LaRuSi (space group P4/nmm) was studied in r2SCAN+rVV10, where its formation energy from the elements equals -0.83 eV/atom.
Within r²SCAN, Cu2CdHfS4 (space group I-4) is found to have a formation energy from the elements of -0.90 eV/atom.
Within r²SCAN, Ce8BiTh3O24 (space group P3m1) is found to have a formation energy from the elements of -3.58 eV/atom.
Within r2SCAN+rVV10, Rb2BaSi2Te2O12 (space group R-3) is found to have a formation energy from the elements of -2.13 eV/atom.
Within r2SCAN+U, La12CuNi5O24 (space group P-1) is found to have a formation energy from the elements of -3.02 eV/atom.
Within r²SCAN, LiSrBiMoO6 (space group P21/m) is found to have a formation energy from the elements of -2.26 eV/atom.
Within r²SCAN, ScHfGe (space group P4/nmm) is found to have a formation energy from the elements of -0.70 eV/atom.
GaSb3O6(PO4)2 (space group R-3m) was studied in r2SCAN+rVV10, where its formation energy from the elements equals -1.87 eV/atom.
Within r²SCAN, HfPd5Tl2 (space group I4/mmm) is found to have a formation energy from the elements of -0.43 eV/atom.
Lu2OsAl3 (space group R-3m) was studied in r²SCAN, where its formation energy from the elements equals -0.59 eV/atom.
Within r2SCAN+U, Ce3(PO4)4 (space group P1) is found to have a formation energy from the elements of -2.99 eV/atom.
Within HSE, Y3IrO6 (space group R-3) is found to have a formation energy from the elements of -2.94 eV/atom.
Ir6BeGa4Al (space group P4mm) was studied in DFT-LDA, where its formation energy from the elements equals -0.54 eV/atom.
Within r²SCAN, scheelite hafnium germanate is found to have a formation energy from the elements of -2.83 eV/atom.
Within r2SCAN+rVV10, TiSnMoO7 (space group P21/m) is found to have a formation energy from the elements of -2.36 eV/atom.
Ba5(BO3)3Br (space group C2221) was studied in r2SCAN+rVV10, where its formation energy from the elements equals -3.05 eV/atom.
BaAg2SiSe4 (space group Ama2) was studied in r2SCAN+rVV10, where its formation energy from the elements equals -0.90 eV/atom.
InGaO3 (space group R3c) was studied in r²SCAN, where its formation energy from the elements equals -1.93 eV/atom.
La2Zr4Ti2N9 (space group C2/m) was studied in r²SCAN, where its formation energy from the elements equals -1.74 eV/atom.
PbTi7Si16O48 (space group P2) was studied in r2SCANh, where its formation energy from the elements equals -3.03 eV/atom.
Within r2SCANh, Zn16Sn15TeO48 (space group R3) is found to have a formation energy from the elements of -1.70 eV/atom.
Within r2SCAN+U+rVV10, Co3Mn4O14 (space group Cc) is found to have a formation energy from the elements of -1.34 eV/atom.
fluorite-type magnesium hydride was studied in r²SCAN, where its formation energy from the elements equals -0.15 eV/atom. As measured, MgH2 (rutile type, P42/mnm) has a formation enthalpy of -74.5 kJ/mol (298 K).
PdIn2O4 (space group P21/c) was studied in r2SCAN+rVV10, where its formation energy from the elements equals -1.47 eV/atom.
Within r2SCAN+rVV10, ThSnNTe2 (space group P4/nmm) is found to have a formation energy from the elements of -0.93 eV/atom.
Within r²SCAN, ScHf7N10 (space group P1) is found to have a formation energy from the elements of -1.87 eV/atom.
Within revTPSS, Ce3BiO4 (space group P4/mmm) is found to have a formation energy from the elements of -2.96 eV/atom.
Be7PbGe8P16 (space group P-4) was studied in r2SCANh, where its formation energy from the elements equals -0.22 eV/atom.
orthorhombic perovskite CaVO3 (nonmagnetic calculation) was studied in r²SCAN, where its formation energy from the elements equals -3.01 eV/atom.
Within r²SCAN, aluminum arsenate (space group P2/c) is found to have a formation energy from the elements of -2.14 eV/atom. Experiment gives AlAsO4 (P3121) a formation enthalpy of -1431.1 kJ/mol (298.15 K).
Within r2SCAN+rVV10, Hf8Si7Se9 (space group P-4m2) is found to have a formation energy from the elements of -1.10 eV/atom.
Within r²SCAN, NiAl32Sb32 (space group P-43m) is found to have a formation energy from the elements of -0.24 eV/atom.